First-principles data

- bare InP(110), surface P atom (bonded to 3 In, and to Si of the adsorbate; 0.4 Å below the adsorbate-free surface's top heavy atom) beside reacted Si2Cl6 (split into Cl5Si2 (on P) and Cl (on In)), coverage 0.68 per nm²: r²SCAN on r²SCAN+rVV10 geometries (remark: other products may be lower) Q_Bader of P (ground state) -1.20 e, final-state partial charge on P from Bader analysis, including the charge of the core hole -1.13 e